{"compound": "ZrSiO4 (zirconium orthosilicate)", "space_group": "I41/amd", "experiment": "formation enthalpy -2031.2 kJ/mol (α, 298 K)", "method": "r²SCAN", "enthalpy of formation [eV/atom]": -3.43}
{"compound": "ordered Sn0.125Si0.875", "space_group": "P-43m", "system": "neutral tin vacancy, 64-site supercell", "method": "r²SCAN", "mean radial displacement of the defect's first coordination shell (positive outward) [angstrom]": -0.270, "displacement d_max of the most displaced host atom [angstrom]": 0.270}